Computed values

| compound | case | method | remark | result |
|---|---|---|---|---|
| Pd_2 on clean Si(100)-p(2×2) with buckled dimers | lowest form found, unreacted with the surface | DFT (PBEsol) | the same calculation in r2SCAN+rVV10 missed its lab check; an atom lies within the surface; the intact adatom is only metastable | binding energy per atom against isolated adatoms (positive if bound) -0.03 eV; energy to detach one atom as an isolated adatom -0.05 eV |
| In_2 on clean C54 TiSi2(001) | lowest form found, unreacted with the surface | DFT (PBEsol) | the same calculation in r2SCAN+rVV10 missed its lab check; rests on an intact structure that is metastable against reacting with the surface; the thin slab distorts; the surface is metastable, as it has a lower form | binding energy per atom against isolated adatoms (positive if bound) 0.25 eV; energy to detach one atom as an isolated adatom 0.49 eV; binding energy per atom against free atoms (positive if bound) 2.87 eV |
| a 6-atom Sn cluster on α-cristobalite SiO2(101) with 2.4 OSiMe3 and 2.4 OH per nm² | lowest form found, unreacted with the surface | DFT (PBEsol) | the same calculation in r2SCAN+rVV10 missed its lab check; an atom lies within the surface; may include a change of the surface itself; includes the cost of raising sunken adatoms to the surface | binding energy per atom against isolated adatoms (positive if bound) 2.38 eV; energy to detach one atom as an isolated adatom 3.32 eV |
| 3-atom Ni cluster on β-Si3N4(10-10) with 4.5 NH2 and 4.5 NH per nm² | lowest form found, unreacted with the surface | r2SCAN+rVV10 | this method missed its lab check; may include a change of the surface itself; an atom lies within the surface; the flat form isn't level | binding energy per atom against isolated adatoms (positive if bound) 1.07 eV; energy per atom relative to the bulk metal 2.16 eV; binding energy per atom against free atoms (positive if bound) 2.69 eV |
| indium cluster (n = 6) on a monolayer MoSe2 support | lowest form found, unreacted with the surface | rev-vdW-DF2 | the same calculation in r2SCAN+rVV10 missed its lab check; a larger cell may hold a lower, longer shape | binding energy per atom against isolated adatoms (positive if bound) 0.59 eV; energy to detach one atom as an isolated adatom 0.92 eV; binding energy per atom against free atoms (positive if bound) 1.76 eV; energy to split into adsorbed clusters of 4 and 2 atoms 1.17 eV; energy to split into adsorbed clusters of 3 and 3 atoms 1.69 eV |
| In_2 on ML 1T-SnS2 | lowest form found, unreacted with the surface | r2SCAN+rVV10 | this method missed its lab check | binding energy per atom against isolated adatoms (positive if bound) -0.10 eV; energy to detach one atom as an isolated adatom -0.20 eV; binding energy per atom against free atoms (positive if bound) 2.27 eV |